Compound  Space group  Theory  Remark  ΔE_mix vs. Cm Ti₂Si₃C₅ and Cm Ta₂Si₃C₅ [meV/atom]
TaTiSi₃C₅  No. 8  optB88-vdW  doubtful: it includes the strain energy of another functional's geometry  -12.25